## rhombohedral Pb4 S5 Sn1 in R-3m, gallium dopant on a lead site (site 3 of 4), with 25% gallium
PBEsol results
a: 4.038 Å
length of lattice vector c: 50.04 Å
average bond length at the dopant site (6 nearest neighbors): 2.736 Å
ΔV_atom/V_atom: -6.827 %

## orthorhombic Au2 Ir1 Ni5 in Immm
PBEsol results
remark: doubtful
magnetization M: 0.20 μ_B/atom

## orthorhombic Ag3 Au3 Mg2 in Immm, (010) surface plane, 9.6 Å slab
optB88-vdW results
remark: doubtful
DOS near E_F (about ±0.2 eV): 0.313 states/eV per atom

## K2NaIrH6 in Fm-3m, Pt substituting for Ir, 1 in 4
PET-OMat-S+D3(BJ) (machine-learned potential) results
substitutional energy: 0.53 eV

## tetragonal Ge3 Mo1 Nb4 in I4/mcm
SevenNet-0 (machine-learned potential) results
single-crystal elastic constant C44: 33.41 GPa
Poisson's ratio (Hill): 0.386
longitudinal sound velocity v_l (polycrystalline): 5.241 km/s
polycrystalline transverse sound velocity: 2.257 km/s
elastic Debye temperature θ_D: 297.2 K

## orthorhombic Ga1 Pd2 Sc2 in Immm, (100) surface plane, 8.5 Å slab
PBEsol results
E_vac − E_F: 4.17 eV

## LaRu2Si2N in I4/mmm, (100) surface, 4.1 Å film
r2SCAN results
E_surf: 1.95 J/m²

## trigonal VSi2 (vanadium disilicide) in P3212, bismuth dopant on a vanadium site, on 1 of 9 sublattice sites
r2SCAN results
a: 4.601 Å
length of lattice vector c: 6.508 Å
average bond length at the dopant site (10 nearest neighbors): 2.803 Å
ΔV_atom/V_atom: 6.722 %

## hexagonal lithium potassium sulfate, neutral oxygen vacancy (2-fold site), 42-atom supercell
r2SCAN results
maximum host-atom displacement: 0.343 Å

## cubic Ag1 Pd2 Sb1 in Fm-3m, (110) surface plane, 4.6 Å slab
r2SCAN results
E_surf: 0.78 J/m²

## rhombohedral Sb1 Se3 Si1 in R-3, two-dimensional (2D) nanosheet, number of layers: 2
SevenNet-0+D3(BJ) (machine-learned potential) results
cleaving energy: 0.36 J/m²

## MoSi2-type Ti2Pd in I4/mmm, Mo substituting for Pd, 1 in 9
HSE06 results
remark: doubtful
substitutional energy: 1.29 eV

## hexagonal Se1 Te1 Zr1 in P63mc, two-dimensional (2D) nanosheet, number of layers: 5
rVV10 results
cleaving energy: 0.39 J/m²

## hexagonal Ru1 Sb3 Zr5 in P63/mcm, neutral ruthenium vacancy, 36-atom supercell, referenced to the pure elements
r2SCAN+SOC results
remark: doubtful: it includes the strain energy of another functional's geometry
formation energy E_f: 0.37 eV

## orthorhombic Co2 Fe1 Ni4 Pt1 in Pmmm, neutral antisite nickel on the cobalt sublattice, 32-atom supercell
r2SCAN+rVV10 results
DOS near E_F (about ±0.4 eV): 0.752 states/eV per atom
spin polarisation in the vicinity of the Fermi level: -63.42 %
M_tot per cell: 39.37 μ_B
maximum spin magnetic moment on a single atom: 3.061 μ_B

## triclinic Cu1 Pd1 Ta10 in P-1
PET-OMat-S (machine-learned potential) results
polycrystalline transverse sound velocity: 1.940 km/s
elastic Debye temperature θ_D: 250.0 K